Calculated properties

Calculations on the cubic Ta4SiSe8 (001) surface [F-43m] (15.5 Å thin film) with PBEsol yield a work function of 4.25 eV. With HSE06, we obtain for the tetragonal SrCuGe (110) surface [I41md] (7.6 Å thin film) a work function of 3.37 eV. With optB88-vdW, we obtain for the tetragonal FeIr2Rh (100) surface [I-4m2] (5.6 Å thin film) a work function of 5.06 eV. Calculations on the (001) surface of TaSi [P213] (10.0 Å film) with PBEsol yield a work function of 4.16 eV.